DFT results

scandium aluminum gallium nitride Sc2AlGaN4 in C2/m, no. 12, under biaxial strain of +2.4% in the (001) plane, other dimensions fixed
functional: HSE06
calculated E_g (direct): 2.705 eV